{"compound": "B at the Σ27 (115)[1-10] symmetric tilt grain boundary in fcc Cu", "system": "one solute atom per 1.00 nm²", "method": "DFT (r2SCAN)", "remark": "this method missed its lab check", "segregation energy at the most stable site, relative to an interstitial site in bulk Cu (negative = favorable segregation) [eV]": -1.01}